{"formula": "MoO3-II", "sg": "#11", "case": "N_O defect (site 2 of 3), substitution level 1/24", "xc": "DFT-LDA", "total magnetization of the cell [Bohr magnetons]": 1, "largest on-site spin moment [Bohr magnetons]": 0.606}
{"formula": "zinc-blende GaP", "sg": "#216", "case": "Si_Ga defect, doped with 12.5% silicon", "xc": "GGA-PBEsol", "remark": "doubtful", "total magnetization of the cell [Bohr magnetons]": 0.166, "largest on-site spin moment [Bohr magnetons]": 0.005}